* Ag6ZnGa5 in C2/m: PET-OMAD-S (machine-learned potential) (remark: without LO-TO splitting) top zone-centre optical mode 178 cm^-1